Computed values

decomposition of Pt(CO)* to Pt* + CO* over silicon-terminated PtSi(011) (indexed with b < a < c) / RPBE//rev-vdW-DF2 / activation energy from the adsorbed reactant 1.84 eV
clean (110) surface of tungsten, reaction [C4H10O3P]H* + Hf(NMe2)4 → [C4H10O3P]Hf(NMe2)3* + HNMe2 (Hf(NMe2)4 = tetrakis(dimethylamido)hafnium) at a full inhibitor layer of butylphosphonic acid (bound by BuPO3H2 → PC4H10O3* + ½ H2; 5.4 per nm²), less one molecule per cell,, 1.48 nm² cell, gas at 10 Pa / transition-state theory on optB88-vdW//r²SCAN+rVV10 (remark: not checked against measurements; a chelated product may be lower; a product has no bond to the surface, and might desorb; other bonds change too; the reference layer relaxed to a lower form; with estimated vibrations) / log10 of the net rate per site in s⁻¹ at 150 °C, for this reaction in the absence of competing ones -12.0 / log10 of the net rate per site in s⁻¹ at 250 °C, for this reaction in the absence of competing ones -11.0 / log10 of the net rate per site in s⁻¹ at 350 °C, for this reaction in the absence of competing ones -10.3
the reaction AlCl3* → AlCl2* + Cl* on Al-terminated θ-CuAl2(001) precovered with 21.9 Cu per nm², 1.46 nm² cell / harmonic transition-state theory on rev-vdW-DF2 (remark: this method missed its lab check on clean surfaces' barriers; the surface itself rearranges; the layer rearranges into a lower form than its reference; an adsorbed state may be short-lived; the layer has a lower arrangement that the search missed; the barrier may be too high, as the path starts above the reactants' lowest state; the saddle has no imaginary mode on a rigid slab; counts from the reactant's rearranged layer; the top may be too high, as its layer is in a higher form than the reactant's; the layer is metastable; the saddle is mainly another motion than the bond's breaking; may be too fast, as any rise to the separated fragments isn't counted) / log10 k_f(200 °C) in s⁻¹ 4.0 / log10 k_f(300 °C) in s⁻¹ 5.5 / log10 k_f(400 °C) in s⁻¹ 6.5
gaseous AlEt2⁻, singlet, anion of: diethylaluminium / ωB97X-D3(BJ) / Hirshfeld charge on Al -0.16 e / charge per ethyl group (Hirshfeld) -0.42 e
amorphous form of InGaZnO4, O atom (bonded to 2 In, 1 Ga and 1 Zn; 3.08 Å from the defect) at an O vacancy (charge +2; the missing O was bonded to 1 Ga and 3 Zn; nearest metals Zn at 2.1 Å, Zn at 2.6 Å, Zn at 2.7 Å, Ga at 2.9 Å and In at 3.5 Å) / HSE06 on r²SCAN geometries (remark: such values missed their lab check; a learned potential made the glass) / NQCC C_Q for ¹⁷O -2.92 MHz
unsupported (001) nanosheet comprising 6 cationic layers of t-HfO2 (P42/nmc), indexed on a 3.6 × 3.6 × 5.2 Å cell, at -3% biaxial strain, bare / r²SCAN+rVV10 (remark: not checked against measurements; the k-mesh can miss a band edge) / mean IE of the two faces 8.08 eV / mean electron affinity of the two faces 3.59 eV / computed E_g (counting any surface states) 4.5 eV
an isolated pair of neutral B and Se atoms, lowest electronic state found, classical scattering by the repulsive part of the potential, by centre-of-mass energy / scalar-relativistic PBE0 (remark: not checked against measurements) / MTCS at 100 eV 2.23 Å² / MTCS at 300 eV 1.19 Å² / MTCS at 1000 eV 0.533 Å² / MTCS at 3000 eV 0.213 Å²
wurtzite AlN co-doped with Zn (16.7% of cation sites) and Hf (16.7% of cation sites), (0001) film at +1% biaxial strain, one quasi-random Al32Zn8Hf8N48 cell, single domain / r²SCAN (remark: not checked against measurements) / elastic constant C11 309 GPa / elastic constant C12 131 GPa / elastic constant C13 119 GPa / elastic constant C33 242 GPa / elastic constant C44 100 GPa
sapphire (Al2O3), O_i center, charge -2, C2 symmetry, local vibrational mode: the highest of 2 / HSE06 at r²SCAN's lattice (remark: its lab check passed, but had no case like this) / harmonic mode frequency ω (80-site supercell, Brillouin zone sampled at one point) 975 1/cm
α-quartz SiO2 (No. 154), Ir_Si center, charge +2, spin 1/2, about C2 symmetry, nucleus: O with 2 Si at 1.58 to 1.63 Å, 3.89 Å from the atom with the most spin, mean of 2 alike / r²SCAN on HSE06 geometries / ¹⁷O C_Q -5.27 MHz / net unpaired spin inside the atomic Voronoi polyhedron 0.006 electrons
Al(C2H5)3 adsorbate on the Al/Co-terminated CoAl(110) facet / detailed balance with unit sticking on r²SCAN+rVV10//rev-vdW-DF2 (remark: the same calculation in rev-vdW-DF2 missed its lab check on binding energies; some starts fell apart, so it may be short-lived; the slab's lower magnetic state isn't used) / base-10 logarithm of the desorption rate constant in s⁻¹ at 200 °C -1.1 / base-10 logarithm of the desorption rate constant in s⁻¹ at 300 °C 2.3 / base-10 logarithm of the desorption rate constant in s⁻¹ at 400 °C 4.6
gas-phase reaction ReO3(NEt2) → ReO3 + NEt2 / a collision-limit estimate on ωB97M(2)//PBE0-D3(BJ) (remark: not checked against measurements) / log10 of the upper limit to the high-pressure-limit rate constant (s⁻¹) at 200 °C -20.5 / log10 of the upper limit to the high-pressure-limit rate constant (s⁻¹) at 300 °C -13.6 / log10 of the upper limit to the high-pressure-limit rate constant (s⁻¹) at 400 °C -8.7
Ir (No. 225), interstitial-substitutional H-O pair, with O replacing Ir and displaced from the ideal lattice site,, 108-site supercell, 5.18 Å apart, sharing no host neighbours, H beside 6 Ir, O beside 3 Ir / PBEsol on rescaled r²SCAN geometries (remark: not checked against measurements; may include binding to the vacancy beside O) / pair binding energy (positive when binding is favorable) 0.023 eV
pair of neutral Xe and Cs atoms in vacuum, lowest electronic state found, relative to the separate atoms / scalar-relativistic ωB97M-V (remark: not checked against measurements) / interaction energy at a separation of 3.75 Å 0.073 eV / interaction energy at a separation of 4 Å 0.033 eV
the gas-phase dissociative electron attachment e⁻ + CF2ClI → CF2Cl⁻ + I / ωB97M-V//ωB97X-D3(BJ) (remark: not checked against measurements) / thermodynamic threshold energy at 0 K -0.04 eV
Ru(0001) with a quarter monolayer of atomic oxygen adsorbed at hcp hollows in a (2×2) arrangement, surface Ru atom (bonded to 9 Ru, and to O of the adsorbate; 1.2 Å below the adsorbate-free surface's top heavy atom) beside intact adsorbed acetone, coverage 0.99 per nm² / r²SCAN ΔSCF on r²SCAN+rVV10 geometries / Ru 3d5/2 core-electron binding energy (CEBE) from E_F on a scale anchored to one measured line 279.75 eV / Ru 3d5/2 binding energy shift relative to the substrate peak -0.25 eV / initial-state term of ΔE_B(Ru 3d5/2) relative to the substrate line -0.21 eV / core-hole screening contribution to the Ru 3d5/2 BE shift relative to the substrate signal -0.04 eV